An O atom (bonded to 3 In and 1 Zn at 1.98 to 2.21 Å) in a-InGaZnO (In:Ga:Zn = 1:3:2) (defect-free, melt-quenched sample 6) was studied in r²SCAN (remark: such values missed their lab check; a learned potential made the glass; the sign means little, as η is near 1), where its oxygen-17 quadrupolar coupling C_Q equals 2.23 MHz and its EFG tensor asymmetry equals 0.90.
An O atom (bonded to 2 Ga; to 3 Ga without the defect; 2.41 Å from the defect) at an O vacancy (charge +2; the missing O was bonded to 3 Ga; nearest metals Ga at 1.4 Å, Ga at 2.0 Å, Ga at 2.3 Å, Ga at 2.7 Å and Ga at 3.3 Å) in a-Ga2O3 was studied in HSE06 on r²SCAN geometries (remark: such values missed their lab check; a learned potential made the glass), where its oxygen-17 quadrupolar coupling C_Q equals -5.41 MHz.
Within HSE06 on r²SCAN geometries, an O atom (of a hydroxyl; neighbours Ga at 2.11 Å (which has 6 O), In at 2.27 Å (6 O), In at 2.57 Å (6 O); H at 0.974 Å; 0.97 Å from the defect) at interstitial H (charge +1; as a hydroxyl; nearest metals Ga at 2.4 Å, In at 2.6 Å, In at 2.7 Å, In at 2.8 Å and In at 3.1 Å) in amorphous In-Ga-O with In:Ga = 3:1 (remark: such values missed their lab check; a learned potential made the glass) is found to have an oxygen-17 quadrupolar coupling C_Q of -5.84 MHz and an EFG tensor asymmetry of 0.32.
Within HSE06 on r²SCAN geometries, an O atom (bonded to 3 In; 2.58 Å from the defect) at an O vacancy holding two H (charge 0; as two H on metals; the missing O was bonded to 4 In; nearest metals In at 1.9 Å, In at 2.1 Å, In at 2.4 Å, In at 2.6 Å and In at 3.4 Å) in amorphous In-Zn-O with In:Zn = 2:1 (remark: such values missed their lab check; a learned potential made the glass) is found to have an oxygen-17 quadrupolar coupling C_Q of 4.88 MHz.
An O atom (bonded to 1 In, 1 Ga and 2 Zn; 2.94 Å from the defect) at interstitial H (charge -1; as H on metal; nearest metals Zn at 1.6 Å, Zn at 1.9 Å, Ga at 2.5 Å, Zn at 2.6 Å and Ga at 3.0 Å) in a-InGaZnO (In:Ga:Zn = 1:1:2) was studied in r²SCAN (remark: such values missed their lab check; a learned potential made the glass; usually not the lowest form at this charge), where its oxygen-17 quadrupolar coupling C_Q equals -2.94 MHz and its EFG tensor asymmetry equals 0.43.
Within HSE06 on r²SCAN geometries, an O atom (bonded to 1 In and 2 Ga; 2.40 Å from the defect) at an O vacancy holding one H (charge -1; as H on metal; the missing O was bonded to 1 In, 2 Ga and 1 Zn; nearest metals Ga at 1.8 Å, Ga at 2.2 Å, In at 2.5 Å, Ga at 3.0 Å and Zn at 3.2 Å) in a-InGaZnO (In:Ga:Zn = 3:2:1) (remark: such values missed their lab check; a learned potential made the glass; it may ionize in a larger cell; metals trap two of the electrons, and in HSE06 such forms are almost never as stable as charge +1; includes a lasting rearrangement of the glass) is found to have an oxygen-17 quadrupolar coupling C_Q of 5.17 MHz.
An O atom (bonded to 1 In and 3 Zn; 2.63 Å from the defect) at an O vacancy holding one H (charge +1; as H on metal; the missing O was bonded to 3 In and 1 Zn; nearest metals In at 2.0 Å, In at 2.1 Å, Zn at 2.5 Å, In at 2.6 Å and Zn at 3.2 Å) in amorphous In-Ga-Zn oxide (In:Ga:Zn = 2:1:3) was studied in LAK on r²SCAN geometries (remark: such values missed their lab check; a learned potential made the glass), where its oxygen-17 quadrupolar coupling C_Q equals 2.80 MHz.
An O atom (bonded to 1 Ga and 2 Zn; 3.67 Å from the defect) at interstitial H (charge -1; as H on metal; nearest metals Zn at 1.7 Å, Ga at 1.8 Å, Zn at 2.2 Å, Zn at 3.0 Å and Zn at 3.1 Å) in amorphous Ga-Zn-O with Ga:Zn = 1:5 was studied in HSE06 on r²SCAN geometries (remark: such values missed their lab check; a learned potential made the glass; usually not the lowest form at this charge), where its oxygen-17 quadrupolar coupling C_Q equals 3.18 MHz.
An O atom (bonded to 2 In and 1 Ga; 3.05 Å from the defect) at interstitial H (charge +1; as a hydroxyl; nearest metals Ga at 2.3 Å, Ga at 2.5 Å, In at 2.7 Å, In at 2.8 Å and Ga at 3.3 Å) in amorphous In-Ga-O with In:Ga = 1:1 was studied in r²SCAN (remark: such values missed their lab check; a learned potential made the glass; includes a lasting rearrangement of the glass), where its oxygen-17 quadrupolar coupling C_Q equals 5.50 MHz and its EFG tensor asymmetry equals 0.41.
An O atom (bonded to 2 Ga and 1 Zn at 1.85 to 1.97 Å) in amorphous Ga-Zn-O with Ga:Zn = 1:1 (defect-free, melt-quenched sample 4) was studied in r²SCAN (remark: such values missed their lab check; a learned potential made the glass), where its oxygen-17 quadrupolar coupling C_Q equals 4.77 MHz and its EFG tensor asymmetry equals 0.88.
An O atom (bonded to 2 In and 2 Ga; 2.64 Å from the defect) at an O vacancy holding two H (charge +2; as one H on metal and a hydroxyl; the missing O was bonded to 2 In and 2 Ga; nearest metals Ga at 1.9 Å, Ga at 2.4 Å, In at 2.5 Å, In at 3.0 Å and In at 3.4 Å) in a-InGaZnO (In:Ga:Zn = 2:3:1) was studied in HSE06 on r²SCAN geometries (remark: such values missed their lab check; a learned potential made the glass), where its oxygen-17 quadrupolar coupling C_Q equals -2.95 MHz.
An O atom (bonded to 2 Ga and 1 Zn; 3.67 Å from the defect) at an O vacancy with two H 3.4 and 5.8 Å away (charge +2; as one H on metal and a hydroxyl; the missing O was bonded to 2 Ga and 1 Zn; the metals nearest to the vacant site are Ga at 1.7 Å, Ga at 2.0 Å, Zn at 2.2 Å, Ga at 3.3 Å and Zn at 3.4 Å) in amorphous Ga-Zn-O with Ga:Zn = 2:1 was studied in r²SCAN (remark: such values missed their lab check; a learned potential made the glass; includes a lasting rearrangement of the glass), where its oxygen-17 quadrupolar coupling C_Q equals 5.50 MHz and its EFG tensor asymmetry equals 0.32.